When the V2PtSi2(1 0 0) surface (P4/mbm, no. 127) (9.3 Å thin film) is calculated with vdW-DF3-opt2, the electronic DOS in a window of about ±0.2 eV centered on the Fermi energy is 0.883 states/eV per atom.

We ran MS-B86bl on the VMo(0 0 1) surface (P4/nmm, no. 129) (12.2 Å thin film) (remark: doubtful: the cells may differ in a second way, such as a distortion that only some of them made, so their differences needn't come from the stated change) and found that its electronic DOS in a window of about ±0.2 eV centered on the Fermi energy is 1.286 states/eV per atom.

When the RhNiCu2(0 1 0) surface (C2/m, no. 12) (3.8 Å thin film) is calculated with r2SCAN, the electronic DOS in a window of about ±0.2 eV centered on the Fermi energy is 0.772 states/eV per atom, the spin polarization near the Fermi level is -45.20 % and the largest single-site spin moment (m_max) is 0.943 Bohr magnetons.

When the Sc2IrAl(1 1 0) surface (P4/mmm, no. 123) (4.7 Å thin film) is calculated with HSE06 (remark: doubtful: the k-mesh, or the interpolation on it, may be too coarse), the electronic DOS in a window of about ±0.2 eV centered on the Fermi energy is 0.491 states/eV per atom.